Simulation summary

formula	case	method	remark	result
amorphous SiO2 film surface carrying 4.1 fluorine atoms per nm²	ligand transfer F* + SiCl(CH3)3 → Cl* + SiF(CH3)3, which hands Cl to a top Si atom (originally bonded to 3 O and 1 F), 1.45 nm² slab cell	r2SCAN+rVV10	one patch of a glass that a learned potential made; the surface is metastable, as it has a lower form	ZPE correction to the activation energy from the adsorbed state -0.01 eV; ΔZPE of the transition state relative to the separated reactants 0.02 eV; zero-point vibrational energy correction to the adsorption energy before reaction 0.03 eV; ΔE_ZPE for the reaction, from isolated reactants to isolated products -0.01 eV
Ge(110) with a monolayer of H (one on each outermost Ge atom)	etch step (*Ge)(*GeH)GeF2 + HF(g) + H2O(g) → (*GeH)GeF3 + *GeH + H2O(g) (HF breaking the Ge-Ge back bond, with H2O as the proton's relay; once the site has reacted with 1 HF), A_cell = 1.36 nm²	r2SCAN+rVV10	other bonds change too	zero-point energy correction to the barrier relative to the adsorbed reactant -0.15 eV; ΔZPE (separated reactants → TS) 0.02 eV; ZPE(separated products) − ZPE(separated reactants) -0.03 eV